DFT results

According to r2SCAN meta-GGA, orthorhombic Mn2Fe4Al5Sn (space group Imm2) has an atomic volume of 16.0 Å3/atom.